According to r2SCAN+rVV10, an isolated slab with 2 metal-atom layers built from bulk ferroelectric Pca21 HfO2 in the (010) orientation (c-axis polarization, substitution of 2 F for one O on both sides of the slab (2 per side, cell area 26 Å²)) (remark: the same calculation in HSE06 missed its lab check; it may have no barrier to the lower form; only metastable; the k-mesh can miss a band edge) has an ionisation energy (from the bulk band edge, mean of both faces) of 10.02 eV.